Calculated properties

Formula, Space group, System, Method, Result
m-HfO2, -, "pair made of a C atom occupying an O lattice site and a Nb atom occupying a Hf lattice site, charge +2, at a 3-fold site of O, C1 symmetry, atom: the defect's C, with 1 O, 1 Nb and 1 Hf as neighbours", r2SCAN, "highest single-atom vibrational wavenumber with all other atoms frozen 821 cm^-1; ν̃_E (intermediate-stiffness axis, all other atoms fixed) 640 cm^-1; Einstein wavenumber along the softest principal axis (all other atoms fixed) 392 cm^-1"
4H-SiC, -, "pair made of a vanadium atom occupying a Si lattice site and a C interstitial, 4H polytype, charge -1, C3v symmetry, atom: the defect's C, with 1 C and 1 V as neighbours", r2SCAN, "highest single-atom vibrational wavenumber with all other atoms frozen 1362 cm^-1; ν̃_E (intermediate-stiffness axis, all other atoms fixed) 448 cm^-1; Einstein wavenumber along the softest principal axis (all other atoms fixed) 445 cm^-1"
Si-I, -, "pair made of an interstitial C atom and an interstitial F atom, charge 0, Cs symmetry, atom: the defect's C, with 3 Si as neighbours", r2SCAN, "highest single-atom vibrational wavenumber with all other atoms frozen 809 cm^-1; ν̃_E (intermediate-stiffness axis, all other atoms fixed) 753 cm^-1; Einstein wavenumber along the softest principal axis (all other atoms fixed) 324 cm^-1"
low quartz (SiO2), -, "pair made of a N atom occupying an O lattice site and an interstitial Cu atom, charge +2, C1 symmetry, atom: the defect's N, with 2 Si and 1 Cu as neighbours", r2SCAN, "highest single-atom vibrational wavenumber with all other atoms frozen 904 cm^-1; ν̃_E (intermediate-stiffness axis, all other atoms fixed) 635 cm^-1; Einstein wavenumber along the softest principal axis (all other atoms fixed) 420 cm^-1"
beta-Ga2O3, "C2/m, no. 12", "pair made of a Mg atom occupying a Ga lattice site and an interstitial H atom, charge 0, at a 6-fold site of Ga, C1 symmetry, atom: the defect's H, with 1 O as neighbours", r2SCAN, "highest single-atom vibrational wavenumber with all other atoms frozen 3359 cm^-1; ν̃_E (intermediate-stiffness axis, all other atoms fixed) 1118 cm^-1; Einstein wavenumber along the softest principal axis (all other atoms fixed) 627 cm^-1"
monoclinic ZrO2, -, "N atom occupying an O lattice site, charge -1, at a 4-fold site of O, C1 symmetry, atom: the defect's N, with 4 Zr and 1 O as neighbours", PBEsol at r2SCAN's lattice, highest single-atom vibrational wavenumber with all other atoms frozen 619 cm^-1
β-Si3N4, "P63/m, no. 176", "pair made of a Ge atom occupying a Si lattice site and a P atom occupying a Si lattice site, charge +1, C1 symmetry, atom: the defect's P, with 4 N as neighbours", RPBE at r2SCAN's lattice, highest single-atom vibrational wavenumber with all other atoms frozen 643 cm^-1
wurtzite GaN, "P63mc, no. 186", "pair made of an interstitial H atom and a N interstitial, charge +1, C1 symmetry, atom: the defect's N, with 1 H, 1 N and 2 Ga as neighbours", r2SCAN, "highest single-atom vibrational wavenumber with all other atoms frozen 998 cm^-1; ν̃_E (intermediate-stiffness axis, all other atoms fixed) 892 cm^-1; Einstein wavenumber along the softest principal axis (all other atoms fixed) 594 cm^-1"